Q: What does ωB97X-D3(BJ) give for gaseous Rh(iPr-amd)(C2H4) (name: (N,N'-diisopropylacetamidinato)(ethylene)rhodium)?
A: The length of the shortest bond between central Rh and ligand N is 2.003 Å, the max. central atom-ligand distance d(Rh-N) is 2.081 Å, the length of the shortest bond between central Rh and ligand C is 2.073 Å, the max. central atom-ligand distance d(Rh-C) is 2.090 Å, the smallest C2H4-Rh-N angle is 109 degrees and the largest C2H4-Rh-N angle is 172 degrees.